rev-vdW-DF2 run on SiCl₄ adsorbed on Co/Si-terminated CoSi(100) precovered with 1.3 iPr-amd per nm², 1.56 nm² cell, iPr-amd: N,N'-diisopropylacetamidinate (remark: this method missed its lab check on clean surfaces) finished: adsorption energy (negative if bound) = -0.47 eV
r²SCAN+rVV10//rev-vdW-DF2 run on solid Ir(thd)3, molecular crystal, space group C2/c, 4 formula units per primitive cell, hypothetical packing copied from the Sc analogue, an ordered model of a disordered crystal (remark: the same calculation in rev-vdW-DF2 missed its lab check on differences between like compounds) finished: static sublimation energy (no vibrations) = 147.5 kJ/mol, sublimation enthalpy at 298 K (estimated as the static energy minus 2RT) = 142.5 kJ/mol
HSE06 ΔSCF on r²SCAN+rVV10 geometries run on Si₀.₅Ge₀.₅(100) slab with one Si-bound OH and one Ge-bound H per dimer, alternating between the two sides of the row, F atom (bonded to Si of the surface; one of 2 alike) of reacted F2 (split into 2 × F (on Si)), coverage 0.82 per nm² (remark: one random arrangement of the alloy; other products may be lower) finished: core-level F 1s binding energy (from the vacuum level of the adsorbate-free surface, calibrated to one measured line) = 690.58 eV
HSE06//r²SCAN+rVV10 run on HF-dosed β-Si₃N₄(10-10) with 4.5 nm⁻² NH₂ and 4.5 nm⁻² NH, at HF coverage 3.0 nm⁻², removal of one surface atom as NH3(g), 1.32 nm² cell (remark: not checked against measurements; an upper bound) finished: removal energy (at the easiest site found, with any ligands taken from the surface) = 0.22 eV
a mean-field microkinetic model on rev-vdW-DF2 (worse than guessing on published processes) run on thermal ALD of TaN on N-terminated ε-TaN(10-11) from TaI5, then (CH3)3CNH2, doses: 10 Pa for 2 s then 100 Pa for 10 s, with 5 s purges (remark: this model missed its lab check; the model lacks some of a nitride's states, so a lack of growth may be false; no growth of TaN, with solid C favoured; that may be false, as this functional puts deposition too far uphill; not yet steady) finished: net N growth per cycle (300 °C) = 0.011 atoms/nm², net Ta growth per cycle (300 °C) = 0.011 atoms/nm²
r²SCAN-D4/SMD//B3LYP-D4 run on scission of the boron–oxygen bond of B(OH)F-OSi(OH)₃, a cluster model of borosilicate glass, by a pair of HF molecules in water, 3 further explicit waters, etchant at 1 mol/L, its parts already together, associative path (remark: this method missed its lab check; the change with temperature is unreliable; rough, as its top isn't a saddle; a lower path may exist) finished: log10 of the Eyring rate per bond in s⁻¹ (80 °C, 1 mol/L of preassociated etchant) = 6.5
HSE run on theta-Al₂O₃, magnesium-magnesium pair (Mg_{Al}–Mg_{Al}), charge 0, spin 1, on the Al site with 6 O at a mean 1.93 Å and the Al site with 6 O at a mean 1.93 Å, about Ci symmetry, nucleus: O with 2 Al at 1.71 to 1.73 Å and 1 Mg at 1.96 Å, 2.85 Å from the atom with the most spin, mean of 2 alike finished: principal ¹⁷O hyperfine value (smallest in size) = 0.09 MHz, principal ¹⁷O hyperfine value (middle in size) = 0.40 MHz, principal ¹⁷O hyperfine value (largest in size) = -6.72 MHz, core-polarization part of the isotropic ¹⁷O hyperfine coupling = 1.89 MHz
r²SCAN+rVV10//rev-vdW-DF2 run on reaction Ti(N(CH3)2)4* → Ti(N(CH3)2)3* + N(CH3)2* on Si-terminated C54-TiSi2(111) precovered with 8.8 Si per nm², 1.82 nm² cell (remark: the same calculation in rev-vdW-DF2 missed its lab check on clean surfaces' barriers; the surface itself rearranges; the barrier may be far too high, as the path may not begin at the reactant's lowest pose; the search may have missed a lower arrangement of the layer) finished: reverse activation barrier from the separately adsorbed products = 1.46 eV
r²SCAN-D4/SMD//B3LYP-D4 run on the aqueous cleavage of the Sc-N bond of ScCl2(H2O)-NHSc(OH)2(H2O) (a cluster model of ScN) by HCl, 3 further explicit waters, etchant at 1 mol/L, its parts already together, a path on which the metal first binds the new group (remark: this method missed its lab check; includes the metal's uptake of water; the metal may hold too few waters; forms with a further bridge, which can be much lower, were left out) finished: Gibbs energy of the reactant complex relative to the separated reactants (25 °C) = -111.1 kJ/mol, Gibbs energy of the first transition state relative to the separated reactants (Sc-Cl forms, 25 °C) = -85.1 kJ/mol, Gibbs energy of the intermediate relative to the separated reactants (with the bond whole and a new group other than water on the metal, 25 °C) = -127.5 kJ/mol, Gibbs energy of the second transition state relative to the separated reactants (Sc-N breaks and H transfer, 25 °C) = -73.8 kJ/mol, Gibbs energy of the product complex relative to the separated reactants (25 °C) = -173.5 kJ/mol
BEEF-vdW on rev-vdW-DF2 geometries run on Ni(111) (clean surface), ordered monolayer of the phosphonic acid C18H39O3P (R-PO(OH)2 → RPO3H* + ½ H2, R = octadecyl), 3.21 molecules per nm², 1 per cell (remark: this kind of calculation missed its lab check; such changes were mostly too negative) finished: change in work function on coating = -0.81 eV
r²SCAN run on Si diffusion along the Σ11 (113)[1-10] symmetric tilt grain boundary in bcc Mo (remark: this method missed its lab check) finished: activation energy including any defect formation (along [1-10]) = 1.90 eV, activation energy including any defect formation (along [33-2]) = 3.36 eV, activation energy in the easiest direction minus the bulk's = -2.34 eV, activation energy in the easiest direction minus the bulk's, plus the segregation energy = -3.73 eV
ωB97M-V/SMD//B3LYP-D4 run on the aqueous cleavage of the Si-Si bond of SiH2(SiH3)-SiH3 (a cluster model of silicon) by HF2⁻, 2 further explicit waters, etchant at 1 mol/L, an alternative to the lowest path found, associative path (remark: this method missed its lab check) finished: Gibbs energy barrier at 25 °C (largest rise from the reactants or any minimum reached first) = 105.1 kJ/mol
ωB97X-D3(BJ) run on Nb(NH₂)₂Cl₃ + NH₃ → Nb(NH₂)₃Cl₂ + HCl (gas-phase protonolysis) finished: Nb-N distance (new bond in the first product) = 1.96 Å, Nb-N Mayer bond order (new bond in the first product) = 1.18, Hirshfeld charge on the Nb in the first product = 0.84 e, H-Cl distance (new bond in the second product) = 1.28 Å, H-Cl Mayer bond order (new bond in the second product) = 0.99
HISS run on oxygen vacancy in amorphous In–Sn–Zn–O (In:Sn:Zn = 1:1:1), mean over sites (remark: a learned potential made the glass; not checked against measurements) finished: lowest single-hop barrier (charge +2, the vacancy moves) = 0.67 eV
binary-encounter-Bethe (BEB) theory on Hartree-Fock orbitals with an ωB97M-V threshold run on gaseous Te(NH2)(NHtBu), name: amido(tert-butylamido)tellurium (remark: not checked against measurements) finished: electron energy at the peak of the ionization cross section = 71 eV
GGA-PBEsol run on nonpolar orthorhombic Pbcn polymorph of Hf₀.₅Zr₀.₅O₂ in which Al occupies 6.25% of the metal positions and Cl occupies 3.12% of the anion positions, stress-free, one quasi-random Hf15Zr15Al2O62Cl2 cell (remark: not checked against measurements) finished: shortest edge of the pseudocubic cell = 4.983 Å, middle edge of the pseudocubic cell = 5.163 Å, longest edge of the pseudocubic cell = 5.620 Å
one-shot HSE06 on r²SCAN+rVV10 orbitals and geometries run on free-standing Hf₀.₅Zr₀.₅O₂ slab (parent phase: tetragonal P42/nmc, orientation: (100), cation layers: 8), indexed on a 3.6 × 3.6 × 5.2 Å cell, Hf and Zr in alternate planes, with 3 HF taken up on each face per 37 Å² cell (remark: not checked against measurements; it may have no barrier to the lower form; sensitive to the arrangement of H; only metastable; the k-mesh can miss a band edge) finished: electron affinity (from the bulk band edge, face with the higher vacuum level) = 2.58 eV, electron affinity (from the bulk band edge, face with the lower vacuum level) = 2.07 eV
harmonic transition-state theory on optB88-vdW//rev-vdW-DF2 run on reaction Ru(C2H5)(Cp)* → Ru(Cp)* + C2H5* on Ru(10-11) (remark: the same calculation in rev-vdW-DF2 missed its lab check on barriers; an adsorbate's ring lies on the surface, and has nearly left its metal; the barrier may be too low, as DFT didn't follow the whole path; the barrier may be far too high, as the path may not begin at the reactant's lowest pose) finished: log10 of the forward rate constant in s⁻¹ (200 °C) = 6.4, log10 of the forward rate constant in s⁻¹ (300 °C) = 7.5, log10 of the forward rate constant in s⁻¹ (400 °C) = 8.2
ωB97X-D3(BJ) run on transition state of the gas-phase reaction MoCp2 + Si(OH)(OSiH3)3 → MoH(OSi(OSiH3)3)Cp2, triplet path; second reactant: a molecular model of a lone silanol; surface modeled: silica finished: H-O distance (breaking bond) = 1.61 Å, H-O Mayer bond order (breaking bond) = 0.11, Mo-H distance (forming bond) = 1.69 Å, Mo-H Mayer bond order (forming bond) = 0.69, Mo-O distance (forming bond) = 2.85 Å, Mo-O Mayer bond order (forming bond) = 0.17
RPBE ΔSCF on r²SCAN+rVV10 geometries run on bare Cu(111), C atom (in CH3Cd; bonded to 3 H and Cd) of reacted CdMe2 (split into CH3Cd (on Cu) and CH3 (on Cu)), coverage 1.14 per nm² (remark: not checked against measurements; other products may be lower; the hole is probably overscreened in this small cell; a charge-transfer final state, so the main line may lie higher) finished: core-level C 1s binding-energy shift (relative to C bonded to 3 H and Cd in gaseous CdMe2, after adding the adsorbate-free surface's work function) = -1.52 eV
PBEsol on rescaled r²SCAN geometries run on V₂N [P-31m], one F atom captured by the N monovacancy, the lowest of the inequivalent N sites, F next to 6 V (remark: not checked against measurements) finished: binding energy of interstitial F to the vacancy (positive if they attract, without zero-point energy) = 1.39 eV, binding energy of interstitial F to the vacancy (positive if they attract, with zero-point energy from r2SCAN) = 1.38 eV
r²SCAN with HSE06 band edges + a polaron self-interaction correction run on rhombohedral TiBaO₃, tantalum-for-barium substitution finished: zero phonon line (hole capture at charge +2) = 3.42 eV, relaxation energy (hole capture at charge +2) = 0.47 eV, mean phonon energy (hole capture at charge +2) = 82 meV, lower bound on the Huang Rhys factor (hole capture at charge +2) = 5.7, classical barrier to nonradiative capture (hole capture at charge +2) = 4.63 eV, emission width at 300 K (hole capture at charge +2) = 0.48 eV
HSE run on zinc-blende BAs, silicon-silicon pair (Si_{B}–Si_{As}), in its lowest form at each charge (remark: not checked against measurements) finished: change in formation energy at a hydrostatic volume change of -1.5% (charge 0) = 159 meV, change in formation energy at a hydrostatic volume change of +1.5% (charge 0) = -154 meV, change in formation energy at -2% biaxial strain in the (001) plane in the most favourable orientation (charge 0) = 323 meV, change in formation energy at +2% biaxial strain in the (001) plane in the most favourable orientation (charge 0) = -313 meV, change in formation energy at -1% strain under uniaxial stress along [110] in the most favourable orientation (charge 0) = 75 meV, change in formation energy at +1% strain under uniaxial stress along [110] in the most favourable orientation (charge 0) = -81 meV
HISS run on (V_O + H) near the interface of GaN(0001) with overlying HfO₂, 0.8 Å into the amorphous HfO2 from interface 1, the Ga face, (0001), of GaN against HfO2 (remark: one site in one model; includes a wider rearrangement of the stack; not checked against measurements) finished: binding energy (positive if bound) relative to a free H atom (charge +1 before and after) = 3.67 eV, binding energy (positive if bound) relative to a free H atom (charge 0 before and after) = 0.93 eV, binding energy (positive if bound) relative to a free H atom (charge -1 before and after) = 2.80 eV, binding energy (positive if bound) relative to a free H atom (Fermi level at the CBM of GaN) = 2.06 eV
HSE run on baddeleyite-type HfO₂, vacancy-calcium pair (V_{O}–Ca_{Hf}), in its lowest form at each charge (remark: not checked against measurements) finished: lowest principal value of the elastic dipole (positive if it expands the crystal) (charge 0) = 5.9 eV, middle principal value of the elastic dipole (positive if it expands the crystal) (charge 0) = 7.3 eV, highest principal value of the elastic dipole (positive if it expands the crystal) (charge 0) = 8.0 eV
DD-PBE0 on r²SCAN geometries run on interstitial Co in amorphous Sc₂O₃, charge 0, mean over cells' lowest sites (remark: not checked against measurements; a learned potential made the glass) finished: solution energy (against a free Co atom) = -1.37 eV
RPBE run on Ti diffusion along the coincidence interface of Ru(0001) with Si-terminated 3C-SiC(111), matched at 4:3 surface cells, rotated by 30°, SiC strained by 1.4% and 1.4% (remark: the same calculation in r2SCAN missed its lab check; an idealized interface) finished: migration barrier of the pair of substitutional Ti and a vacancy on Ru sites (along [2-1-10]) = 2.38 eV, migration barrier of the pair of substitutional Ti and a vacancy on Ru sites (along [01-10]) = 2.38 eV, migration barrier of the Ti interstitial or interstitialcy (along [2-1-10]) = 1.66 eV, migration barrier of the Ti interstitial or interstitialcy (along [01-10]) = 1.66 eV
r²SCAN + defect scattering theory run on NiSi [Pnma], one extra Cl atom, having taken the site of one Si, which it pushed off (remark: not checked against measurements; less reliable, as a host atom has left its site; another form has nearly the same energy) finished: residual resistivity in the dilute limit (averaged over directions) = 52.0 μΩ cm per at.%, residual resistivity in the dilute limit (along a) = 43.2 μΩ cm per at.%, residual resistivity in the dilute limit (along b) = 53.5 μΩ cm per at.%, residual resistivity in the dilute limit (along c) = 59.2 μΩ cm per at.%
r²SCAN on HSE06 geometries run on cubic diamond (C), substitutional sodium, charge 0, spin 3/2, about Td symmetry, nucleus: C with 4 C at 1.52 to 1.55 Å, 2.28 Å from the atom with the most spin, mean of 12 alike finished: net spin on the atom (in its Voronoi cell) = 0.037 electrons
r²SCAN run on Σ7 (321)[-111] symmetric tilt grain boundary in bcc W, pulled along its normal at 0 K with the lateral lattice held, 60-site bicrystal 5.5 Å across at its narrowest with boundaries 13 Å apart, 520 eV cutoff, strain counted from the clean bicrystal's length (remark: not fully relaxed) finished: radius of the largest void, to the nearest nucleus (at 18% strain) = 3.2 Å, largest lateral slip between neighbouring atoms (at 18% strain) = 2.3 Å
r²SCAN with semicore states run on amorphous In-Zn-O with In:Zn = 5:1, In atom (bonded to 5 O at 2.06 to 2.25 Å), defect-free, quenched sample 4 (remark: such values missed their lab check, which had only other elements; a learned potential made the glass) finished: quadrupole coupling C_Q of ¹¹⁵In = -261 MHz
rev-vdW-DF2//r²SCAN+rVV10 run on otherwise H-covered Si(001)-(2×1) with SB steps (rebonded), reaction Si2Cl6(g) → SiCl3* + SiCl3* (dissociative adsorption) at two neighbouring rebonded atoms at a step's foot (bare Si and bare Si), 4.73 nm² cell (remark: not checked against measurements) finished: adsorption energy before reaction (negative if bound) = -1.51 eV, reaction energy (from the separated reactants to the product) = -3.14 eV